Calculated properties

When CaTi₂WO₈ (C2/m) is calculated with hybrid DFT (HSE06), the volume is 12.3 A^3/atom.

We ran DFT (r2SCAN) on Ba₂In₅Al₃ (P-4m2) and found that its volume is 27.5 A^3/atom.